Pb2Zn2SSe3 (P3m1) by GLLB-SC => mean electron effective mass 0.46 m_e